BCl* + H* -> HCl* + B* step on the Cu(111) slab | RPBE//rev-vdW-DF2 (remark: not checked against measurements) | ΔE of reaction with adsorbates at infinite separation 2.12 eV